Simulation summary

* monoclinic AlNbO4 (C2/m): DD-r²SCANH with spin-orbit coupling theoretical E_gap 6.27 eV
* FeP4 (C2221, orthorhombic): hybrid DFT (HSE06) theoretical E_gap 1.85 eV; vs experiment: FeP4 (monoclinic, P21/c): band gap = 0.32 eV (300 K, thermal gap, twice the resistivity activation energy, resistivity vs temperature)
* AgBC4N4 (P-43m, cubic): DFT (r2SCAN) theoretical E_gap 4.62 eV
* danburite (CaSi2B2O8): PBE0 theoretical E_gap 8.41 eV
* LiAgI2 (Pmc21): DD-RSH-CAM with spin-orbit coupling theoretical E_gap 4.71 eV
* InSeI (Pnma, orthorhombic): HSE06+D3 theoretical E_gap 1.59 eV
* Bi2ReZr3Hf3 (Amm2, orthorhombic): DFT (r2SCAN) theoretical E_gap 0.00 eV
* MgClF (P4/nmm, tetragonal): hybrid DFT (HSE06) theoretical E_gap 6.10 eV
* SnZnP2 (Pmc21, orthorhombic): hybrid DFT (HSE06) theoretical E_gap 1.41 eV; vs experiment: SnZnP2 (I-42d): band gap = 1.66 eV
* Pd3P2S8 (P-3m1): HSE06+D3 theoretical E_gap 2.60 eV; vs experiment: optical gap = 2.2 eV (approximate value)
* SnICl (Pnma, orthorhombic): HSE06+D3 theoretical E_gap 3.03 eV
* RbLaCd3Se5 (P3m1): DD-r²SCANH with spin-orbit coupling theoretical E_gap 2.47 eV
* MgRa2F6 (Fm-3m, cubic): hybrid DFT (HSE06) theoretical E_gap 8.99 eV
* LuRb3Ge3O9 (Cmcm, orthorhombic): DFT (r2SCAN) theoretical E_gap 3.64 eV
* SrMg(CO3)2 (R-3): hybrid DFT (HSE06) theoretical E_gap 7.06 eV
* NbLi2SbO6 (C2, monoclinic): hybrid DFT (HSE06) theoretical E_gap 4.42 eV